{"formula": "CdBeGe2As4", "sg": "I-4, #82", "case": "Si on the Ge site (site 1 of 2), 1 in 10", "xc": "HSE06", "theoretical largest spacing between adjacent energy levels near the Fermi level [eV]": 1.119, "theoretical highest occupied to lowest unoccupied eigenvalue gap [eV]": 1.119}
{"formula": "Cd3Zn3Hg4S6Te4", "sg": "Cm, #8", "xc": "SevenNet-0 (machine-learned potential)", "polycrystalline shear modulus in the Voigt-Reuss-Hill approximation [GPa]": 10.77, "Young's modulus (Voigt–Reuss–Hill average) [GPa]": 29.84, "Γ-point frequency of the computational cell's topmost phonon branch [cm^-1]": 269.2, "enthalpy of mixing ΔH_mix from the R3m end members Hg2Cd3S3Te2 and Hg2Zn3S3Te2 [meV per atom]": 1.149, "Voigt-Reuss-Hill Poisson ratio ν_VRH": 0.386, "polycrystalline longitudinal sound velocity [km/s]": 3.109}
{"formula": "W2IrRh", "sg": "P4/mmm", "xc": "PBEsol", "elastic stiffness coefficient c13 [GPa]": 226.2, "elastic stiffness coefficient c33 [GPa]": 576.2, "elastic stiffness coefficient c44 [GPa]": 227.7, "Voigt-Reuss-Hill Poisson ratio ν_VRH": 0.267, "polycrystalline longitudinal sound velocity [km/s]": 5.609, "transverse elastic wave velocity in the polycrystal [km/s]": 3.161}
{"formula": "(001) wolframite-type MoMgO4 surface", "sg": "P2/c, #13", "case": "9.8 Å film", "xc": "TM", "CBM depth below vacuum [eV]": 4.6}
{"formula": "TiSi3O8", "sg": "P3m1", "xc": "evGW0@r2SCAN", "theoretical E_g [eV]": 8.4}
{"formula": "scandium bismuth selenide Sc3Bi2Se", "sg": "C2/m, #12", "case": "Pb on the Bi site (site 2 of 3), 1 in 12", "xc": "PBEsol", "average DOS within approximately ±0.4 eV of the Fermi level [states/eV per atom]": 0.437}
{"formula": "iron bismuth oxide FeBi2O6", "sg": "P42/mnm, #136", "xc": "GAM", "average DOS within approximately ±0.4 eV of the Fermi level [states/eV per atom]": 0.216, "DOS spin polarization near E_F [%]": -57.23, "highest spin moment of any atom [Bohr magnetons]": 3.862}
{"formula": "lead mercury sulfide Pb2HgS3", "sg": "C2/m, #12", "xc": "HSE06", "theoretical minimum direct band gap [eV]": 1.752}
{"formula": "Zn3MgSi2O8", "sg": "Imm2, #44", "case": "neutral missing O atom (next to 1 Mg, 2 Si and 1 Zn), 28-atom cell, from the pure elements", "xc": "PBEsol+D3(BJ)", "remark": "doubtful: it includes the strain energy of another functional's geometry", "formation energy [eV]": 6.0}
{"formula": "ScHCl", "sg": "R-3m, #166", "case": "nanosheet, 3 layers", "xc": "HSE06+D3(BJ)", "remark": "doubtful", "work function φ [eV]": 3.4}
{"formula": "Ti2Ge", "sg": "I4/mcm", "case": "(101) surface, 7.8 Å film", "xc": "LDA", "work function φ [eV]": 3.7}
{"formula": "GeS2", "sg": "Fdd2, #43", "case": "Cd on the Ge site (site 1 of 2), 1 in 12", "xc": "PBEsol+D3", "theoretical largest spacing between adjacent energy levels near the Fermi level [eV]": 1.694, "theoretical highest occupied to lowest unoccupied eigenvalue gap [eV]": 1.694, "experiment": "undoped GeS2 (amorphous): optical gap = 3.07 eV (298 K, Tauc gap)"}